r²SCAN on r²SCAN+rVV10 geometries gives a Cl atom (bonded to Si, and to La of the surface) of intact adsorbed SiMe3Cl on clean hexagonal La2O3(0001) (adsorbed at an areal density of 0.83/nm²) (remark: at best metastable, as a reacted form is lower) a ground-state QTAIM charge of Cl of -0.78 e.
DFT (r2SCAN) gives a Ga atom (bonded to 4 O; 3.96 Å from the defect) at an O vacancy with two H 3.4 and 5.8 Å away (charge +2; as one H on metal and a hydroxyl; the missing O was bonded to 2 Ga and 1 Zn; the metals nearest to the vacant site are Ga at 1.7 Å, Ga at 2.0 Å, Zn at 2.2 Å, Ga at 3.3 Å and Zn at 3.4 Å) in amorphous gallium-zinc oxide (2:1 Ga:Zn) (remark: such values missed their lab check; a learned potential made the glass; includes a lasting rearrangement of the glass) a ⁷¹Ga quadrupolar coupling constant C_Q of -21.0 MHz and an electric-field-gradient (EFG) asymmetry η of 0.85.
DFT (r2SCAN) predicts that the sulfur–tin complex (S_As–Sn_Ga) in zincblende gallium(III) arsenide (charge 0, C3v symmetry, local vibrational mode: the only one, 2-fold degenerate) (remark: the structure may be metastable in r2SCAN) has a KE(defect S)/KE(mode) of 0.71, a kinetic energy fraction of the mode localised on the largest contributor of the 3 Ga neighbours at 2.36 Å from the defect S of 0.07, a mode KE fraction on one Ga at 2.36 Å from defect S (2nd highest of 3 values) of 0.07 and a kinetic energy fraction of the mode localised on the 3rd largest contributor of the 3 Ga neighbours at 2.36 Å from the defect S of 0.07.
PBEsol on HSE06+D3(BJ) geometries predicts that an O vacancy (charge +2; 1.1 Å into the amorphous HfO2 from the interface; nearest its centre are O at 1.1 Å, Hf at 1.9 Å and Hf at 2.5 Å) in a stack of amorphous HfO2 film on a monolayer of WS2 (remark: atoms' shifts narrowly missed their lab check; one small model of the interface; atoms move off their sites; the defect has rebonded away from its first site) has a defect-induced initial-state ΔEB(O 1s) for one atom at a distance of 3.4 Å from the defect center of 0.31 eV, a defect-induced initial-state ΔEB(O 1s) for one atom at a distance of 3.6 Å from the defect center of 0.74 eV, a defect-induced initial-state ΔEB(O 1s) for one atom at a distance of 3.7 Å from the defect center of 0.33 eV, a defect-induced initial-state ΔEB(O 1s) for one atom at a distance of 3.9 Å from the defect center of 0.68 eV and a defect-induced initial-state ΔEB(O 1s) for one atom at a distance of 4.1 Å from the defect center of 0.18 eV.
DFT (r2SCAN) gives a carbon-for-oxygen substitution (C_O) in monoclinic zirconium oxide (4-fold Zr-coordinated O site, mean distance 2.21 Å, total magnetic moment 1 μB for q = +1 and 0 μB for q = 0, metastable configuration for q = +1) (remark: one charge is never the lowest (negative U)) an offset ΔQ of the potential energy curve minima for charge states +1 and 0 of 2.80 amu^½ Å and a largest single-atom relaxation between charge states +1 and 0 of 0.35 Å.
PBEsol ΔSCF on r²SCAN+rVV10 geometries gives a C atom (in C6H18AlN3; bonded to 3 H and N; C-N 1.49 Å; one of 2 alike) of reacted Al(NMe2)3 (turned into C6H18AlClN3 (with Cl from the slab, on Si)) on Cl-terminated Si(100)-(2×1) (one Cl per dimer atom) (adsorbed at an areal density of 0.85/nm²) (remark: not checked against measurements; other products may be lower) a C 1s core-level shift (CLS) with respect to carbon bonded to 3 H and one N in the free tris(dimethylamido)aluminium molecule of -0.59 eV.
DFT (r2SCAN) predicts that a rhenium-for-aluminum substitution (Re_Al) in monoclinic Al3YN4 (space group Cm, No. 8) (alloy with ordered site occupancy, 2a crystallographic site with 4 adjacent nitrogen atoms, 1.96 Å away on average) has a Bader charge on Re for defect charge state q = +4 of 2.28 e, a Bader charge on Re for defect charge state q = +3 of 2.03 e, a Bader charge on Re for defect charge state q = +2 of 1.78 e, a Bader charge on Re for defect charge state q = +1 of 1.48 e, a Bader charge on Re for defect charge state q = 0 of 1.06 e and a Bader charge on Re for defect charge state q = -1 of 0.69 e.
transition-state theory on HSE06-D3(BJ)//r²SCAN+rVV10 with a CCSD(T) cluster correction gives the etch step (*O)2SiF2 + Cl(g) → (*O)SiClF2 + *O• (Cl• breaking the Si-O back bond, from the Si side) on α-quartz SiO2(0001) carrying 9.7 F per nm² (1.44 nm^2 surface supercell) (remark: this method missed its lab check on barriers; semilocal DFT tends to lower or remove radicals' barriers) a log10 of the rate coefficient in s⁻¹ for crossing the activation barrier from the adsorbed state, 25 °C of -21.5.
r²SCAN+rVV10 predicts that an O vacancy near the interface of SiO2 on both polar faces of 4H-SiC (3.1 Å into the amorphous SiO2 from interface 1, the Si face, (0001), of 4H-SiC against SiO2, total charge 0, reaction: Si-Si + HF → Si-F + H-Si) (remark: one path at one site in one model; not checked against measurements) has an IS energy referenced to the separated reactants, neutral site and gas-phase HF of 0.06 eV, an energy of the transition state with respect to the neutral site plus free HF of 0.63 eV and a FS energy referenced to the separated reactants, neutral site and gas-phase HF of -1.80 eV.
PBEsol on rescaled r²SCAN geometries gives an excess sulfur atom in a-Ta36Si14N50 (in one cell, at the most stable site, with nearby atoms Ta 2.42, Ta 2.44, Ta 2.47, Ta 2.51, N 2.72, N 2.75, Si 2.76 Å away, without zero-point energy) (remark: not checked against measurements; a cell of the glass isn't fully settled; a most stable site has a host atom moved to another place, and a lower one may have been missed; a learned potential made the glass) a lowest site solution energy per atom referenced to gaseous S2 in its triplet state of -1.56 eV.
PBEsol on HSE06 geometries gives a gold-for-titanium substitution (Au_Ti) in tetragonal strontium titanium oxide (charge -2, spin 1/2, about C1 symmetry, nucleus: O with 1 Ti at 1.75 Å, 1 Au at 2.31 Å and 3 Sr at 2.45 to 3.08 Å, 2.31 Å from the atom with the most spin) (remark: this charge is never the stable one; some of the distortion may be the host's own) a Fermi contact hyperfine coupling a_iso of ¹⁷O of 3.83 MHz, a ¹⁷O anisotropic hfi parameter (A∥ − a)/2 of -0.40 MHz, a ¹⁷O CQ of -1.78 MHz and a site spin magnetisation (Voronoi-cell integration) of -0.002 electrons.
BEEF-vdW on rescaled rev-vdW-DF2 geometries predicts that the Ti5Si3(0001) slab with one Ir atom substituted at the Ti site 1.1 Å below its Si/Ti-terminated surface (remark: the same calculation in rev-vdW-DF2 missed its lab check on pure metals) has an E_f(Ir_Ti) with respect to solid Ir and Ti of -0.39 eV and a segregation energy E_seg with respect to the same type of site at a depth of 3.8 Å (negative if this site is favoured) of -0.15 eV.
B3LYP-D4/C-PCM gives the second transition state for breaking the Si-N bond between SiH(OH)2 and NHSiH3 by HF plus HCl in water, in a cluster model of silicon nitride (3 further explicit waters, etchant at 1 mol/L, its parts already together, associative path; at this point: Si-N breaks) a d(Si–N) for the bond to the leaving group of 3.090 Å and a magnitude of the imaginary vibrational frequency of 89 cm-1.
rev-vdW-DF2 gives the band of the symmetric C-H stretch of CH3 bonded to C (one mode per cell) at the reacting site after the step O-SiMe3* + ZnEt2 → O-ZnEt* + SiMe3Et (earlier: SiMe3(NMe2) binds at O-H and loses NMe2 as HNMe2) on hydroxylated α-Al2O3(0001) (15.3 bridging OH/nm²) (supercell cross-section 1.4 nm²) (remark: not checked against measurements; the product may have lower forms) an IR intensity per cell from the dynamic dipole normal to the surface of 1.8 km/mol.
r²SCAN ΔSCF on r²SCAN+rVV10 geometries gives a C atom (in CH3; bonded to 3 H, and to Si of the surface) of reacted AlMeCl2 (split into AlCl2 (on Co) and CH3 (on Si)) on bare CoSi2(111), ending in a Si-Co-Si trilayer (coverage 0.91 per nm²) (remark: its lab check passed, but had no case like this; other products may be lower) a binding energy of the C 1s photoemission line (zero at the Fermi level, calibrated using one measured line) of 282.97 eV.
DFT (r2SCAN) gives vacancy-mediated migration of osmium in tetragonal Al3Ru2 (space group I4/mmm, No. 139) (Ru-site substitutional–vacancy pair, vacancy also on the Ru site) (remark: not checked against measurements) a binding energy of the solute–vacancy pair (positive values mean binding) of 0.02 eV.
DFT (r2SCAN) predicts that the sulfur–tin complex (S_O–Sn_Hf) in monoclinic hafnium dioxide (space group P21/c, No. 14) (ground-state structure at each charge state q) (remark: its two charges lie on unlike sites or axes; not checked against measurements) has an ε(+2/0) − Ev of 1.02 eV, a rate of change with pressure of ET − EV for the (+2/0) level of 5 meV/GPa and a linear pressure coefficient of E_CBM − ε(+2/0) of 0 meV/GPa.
DFT (r2SCAN) gives vacancy-mediated migration of cadmium in orthorhombic iridium monosilicide (space group Pnma, No. 62) (Si-site species + V_Si pair, cell setting b < a < c, chemical-potential range cut off by elemental precipitation or spontaneous vacancies, stability against other compounds not imposed) (remark: this method missed its lab check; an upper bound; diffusion in real samples may be far faster) an activation energy of diffusion with equilibrium vacancies, Ir-rich of 2.99 eV and an activation energy of diffusion with equilibrium vacancies, Si-rich of 4.45 eV.
rev-vdW-DF2//r²SCAN+rVV10 predicts that the reaction SiH(NMe2)3 → SiH(NMe2)2* + NMe2* (dissociative adsorption) on bare wurtzite ZnO(10-10) (1.34 nm² cell) (remark: not checked against measurements) has an adsorption energy prior to reaction, negative for binding of -2.03 eV, a reaction energy from separated reactants to product of -1.73 eV and a reaction energy at the most stable site found, from separated reactants to product of -2.33 eV.
rev-vdW-DF2 predicts that the reaction H2* → 2 H* on Al-terminated RuAl(100) precovered with 7.4 CH3 per nm² (1.07 nm² cell) (remark: this method missed its lab check on clean surfaces' barriers) has a reverse activation barrier from the separately adsorbed products of 1.68 eV, a transition-state energy relative to the gas-phase reactant of 0.92 eV and a ΔΔE_TS (covered − clean, each vs. gas phase) of 0.11 eV.
PBE0-D3(BJ) on r²SCAN+rVV10 geometries gives the reaction Ta-O + HBr → Ta-Br + H-O of one molecule with one Ta-O bond in Ta2O5 (amorphous) (breaking one 1.9 Å bond picked so that both TS and product lie low in energy, where the target Ta has 5 bonds to O and the outgoing O has 2 to Ta meeting at 147°) (remark: a learned potential made the glass; the attacked bond doesn't fully break) a calculated band gap Eg at Γ for the transition structure of 4.91 eV and a calculated supercell band gap at Γ in the product state of 4.80 eV.
RPBE predicts that the nitrogen–vacancy complex (N_i–Va_Ni) in orthorhombic Al3Ni5 (space group Cmmm, No. 65) (Ni vacancy at the 4e site, setting with a < b) (remark: not checked against measurements) has a formation energy relative to the most stable N site in the extreme Ni-rich limit, where a native defect has zero formation energy of 0.43 eV, a formation energy relative to the most stable N site in the extreme Al-rich limit, where a native defect has zero formation energy of 0.11 eV and a ΔEf relative to the most stable N site (midpoint chemical potentials) of 0.27 eV.
ωB97X-D3(BJ) predicts that the first-order saddle point on the gas-phase protolysis pathway from Ti(NH2)2I2 + NH3 to Ti(NH2)3I + HI (singlet PES) has a magnitude of the imaginary vibrational frequency of 224 cm-1 and a Hirshfeld fragment charge (first reactant) of -0.04 e.
rev-vdW-DF2 gives the cleavage of H2O* into OH* and H* on the (10-15) face of ruthenium predosed with 1.2 chd per square nanometre (1.69 nm² cell, chd: 1,3-cyclohexadiene) an O-H bond length in the transition state (breaking bond) of 1.44 Å, an abs(ν_imag) at the TS, rigid slab of 1148 cm-1, a net Bader charge on the adsorbate in the activated complex of -0.37 e and a zero-point energy correction to the forward activation energy of -0.20 eV.
HSE06 ΔSCF on HSE06+D3(BJ) geometries gives a Hf atom (bonded to 1 H at 1.87 Å and 6 O at 2.03 to 2.51 Å; bonded to the added H; 2.7 Å into the amorphous HfO2 from the interface) at interstitial H (charge -1; 1.2 Å into the amorphous HfO2 from the interface) in a stack of amorphous HfO2 film on a monolayer of WSe2 (remark: atoms' shifts narrowly missed their lab check; one small model of the interface; the frozen core made Hf's shifts 21% too large in test molecules) a core-level shift (CLS) of Hf 4f from its mean binding energy inside the pristine (defect-free) amorphous HfO2 of -0.93 eV.
ωB97M-V//ωB97X-D3(BJ) gives the product complex of the gas-phase abstraction SiH(N(CH3)2)3 + F → Si(N(CH3)2)3 + HF (doublet state) (remark: not checked against measurements) an enthalpy relative to the separated reactants at 298 K of -200.3 kJ/mol.
LAK on r²SCAN geometries gives Be-substituted InAlP2 (P-4m2, 6.25% of Al atoms replaced, dopant density 6.8×10²⁰ cm⁻³) (ordered alloy, periodically repeated neutral dopants, lattice constants fixed at the undoped r2SCAN values, no SOC) (remark: not checked against measurements) a band velocity renormalization v/v_undoped at the Fermi surface (corrected for Brillouin-zone folding) of 0.98, an unfolded-band spectral weight at kF of 96 %, a projection of the band onto Be atoms at the Fermi surface of 0.7 % and a wavefunction weight of the undoped band on the replaced atom at kF of 0.4 %.
binary-encounter-Bethe (BEB) theory on G0W0 levels//ωB97X-D3(BJ) gives gaseous HfF4(PMe3) (name: tetrafluoro(trimethylphosphine)hafnium) (remark: not checked against measurements) an electron-impact ionisation rate coefficient for Maxwellian electrons at kT = 2 eV of 2e-16 m³/s, an electron-impact ionisation rate coefficient for Maxwellian electrons at kT = 3 eV of 2.2e-15 m³/s, an electron-impact ionisation rate coefficient for Maxwellian electrons at kT = 5 eV of 1.8e-14 m³/s and an electron-impact ionisation rate coefficient for Maxwellian electrons at kT = 10 eV of 1.2e-13 m³/s.
hybrid DFT (HSE06) gives N_i near the SiO2/Si3N4 interface (in a-Si3N4, 3.1 Å from interface 1, nearest neighbours 1 N + 2 Si (q = +1) and 3 Si (q = -3)) (remark: one site in one model; shallow levels aren't counted) an equilibrium charge state for EF = E_VBM of a-Si3N4 of 1 e and a stable charge state with the Fermi level at the conduction band minimum of a-Si3N4 of -3 e.
LAK on r²SCAN geometries predicts that an In atom (bonded to 5 O; 3.66 Å from the defect) at interstitial H (charge -1; as H on metal; nearest metals Zn at 1.7 Å, In at 1.9 Å, Zn at 2.9 Å, Zn at 3.3 Å and Zn at 3.4 Å) in amorphous indium-zinc oxide (1:1 In:Zn) (remark: such values missed their lab check, which had only other elements; a learned potential made the glass; usually not the lowest form at this charge; includes a lasting rearrangement of the glass) has a ¹¹⁵In quadrupolar coupling constant C_Q of -201 MHz.
HSE06-D3(BJ)//r²SCAN+rVV10 gives the etch step (*Ge)SiCl3 + Cl(g) → *Ge• + SiCl4(g) (Cl• breaking the last Si-Ge back bond, from the Si side) on Ge(111) capped by a monolayer of H, one on each topmost Ge (1.25 nm^2 surface supercell) (remark: this method missed its lab check on barriers; its electronic state is in doubt; no saddle was found; semilocal DFT tends to lower or remove radicals' barriers) an effective activation energy Ea,eff (largest uphill climb from any state to a later one, desorption included) of 0.43 eV.
hybrid DFT (HSE06) predicts that freestanding 1T-SnSe2 monolayer with one K adatom (remark: such sites, shapes and spins missed their lab check) has a M_tot (spin only, q = +1) of 0.0 μ_B, a minimum K–Se distance for defect charge +1 of 3.36 Å, a K atom height h relative to the outer atomic plane of the sheet at charge +1 of 2.53 Å and a Bader net charge on potassium in charge state +1 of 0.91 e.